First-principles data

[HSE06] orthorhombic LiAgCuPS4 (Aem2): volumetric mass density = 3.557 g/cm³, mean NN distance = 2.197 Å, unit-cell edge length a = 7.947 Å, b = 7.788 Å, lattice constant c = 10.18 Å, mean nearest-neighbour (NN) distance of silver for a coordination number of 4 = 2.533 Å
[HISS] Ta3WRu2 (P4/mmm), (101) surface, 6.0 Å film: calculated band gap Eg = 0.00 eV
[PBEsol] rhombohedral KIrF6 (potassium hexafluoroiridate(V)) (R-3m), (11-20) surface, 11.4 Å film: largest local magnetic moment (spin contribution) = 1.008 μ_B
[r2SCAN+SOC] Ba4PtPdBr2 (P2/m), neutral Ba vacancy (next to 3 Br, 1 Pd and 2 Pt), 32-atom cell: density of electronic states g(E) within roughly 0.4 eV on either side of the Fermi level = 0.505 states/eV per atom
[HSE06] Ir3Ni (P4/mmm) (remark: doubtful: it includes the strain energy of another functional's geometry): heat of formation = 0.06 eV atom⁻¹
[r2SCAN+SOC] tetragonal CaZnPtGe2 (I-4m2), (100) surface, 4.2 Å film (remark: doubtful): density of electronic states g(E) within roughly 0.2 eV on either side of the Fermi level = 0.355 states/eV per atom
[PBEsol] hexagonal SrPtCu4 (P-6m2): density of electronic states g(E) within roughly 0.4 eV on either side of the Fermi level = 0.294 states/eV per atom
[DD-r2SCANH] LiNbO3-type nickel titanium oxide, N at the O position, 1 in 24 (remark: not the ground state; doubtful): calculated widest DOS gap near the Fermi level EF = 1.446 eV
[HSE06] tetragonal SrY2Sn9 (P4/mmm), Al at the Sn position (site 1 of 4), 1 in 18: density of electronic states g(E) within roughly 0.4 eV on either side of the Fermi level = 0.402 states/eV per atom
[PBEsol] tetragonal TaIrNiZn (I-4m2): lowest optical phonon frequency at Γ (imaginary shown as negative) = 140.5 cm⁻¹
[HSE06] rhombohedral BaIr2PdGa4 (R-3m), (11-20) surface, 8.5 Å film: calculated band gap Eg = 0.00 eV
[GAM] tetragonal CaLa2SbN (P4/mmm), neutral La vacancy, 30-atom cell, from the pure elements (remark: doubtful: it includes the strain energy of another functional's geometry): defect formation enthalpy ΔHf = 0.32 eV
[r²SCAN] 2H-copper(I) aluminate, Ru at the Al position, 25% Ru: net spin magnetization integrated over the cell = 1 μ_B, largest local magnetic moment (spin contribution) = 0.816 μ_B
[PBEsol] monoclinic In6Ga2Bi (C2/m): lowest optical phonon frequency at Γ (imaginary shown as negative) = 22.91 cm⁻¹
[PBEsol] rhombohedral LiSnAs (R-3m), (10-11) surface, 7.2 Å film: mean NN distance = 2.637 Å, slab thickness between the outermost nuclei = 5.521 Å, minimum distance between any two atoms = 2.561 Å
[HSE06] rhombohedral ScZn2SbO6 (R3), Sn at the Sb position, 1 in 4: calculated widest DOS gap near the Fermi level EF = 4.322 eV, calculated E_gap (HOMO-LUMO) = 0.000 eV